Calculated properties

hydroxylated α-Al2O3(0001) surface with 15.3 bridging OH groups per nm², F atom (bonded to Nb; accepting an H bond from O; one of 5 alike) of intact adsorbed NbF5, coverage 0.73 × 10¹⁴ cm⁻² by r2SCAN on r2SCAN+rVV10 geometries (remark: a bond of the surface opens) => Bader charge of F (ground state) -0.66 e, range of the initial-state F 1s shifts over the like atoms (highest less lowest) 0.08 eV